Simulation summary

compound	space group	method	average volume per atom [Å³/atom]
Cu1 Te1 Y2	Cmcm	r²SCAN+rVV10	25.3